Computed values

Formula	Symmetry	Theory	ΔEf [eV/atom]
Cs2Ba5Nb6O21	R-3m	r2SCAN meta-GGA	-3.04
Nb12Al3C8	P63/mcm	r2SCAN meta-GGA	-0.66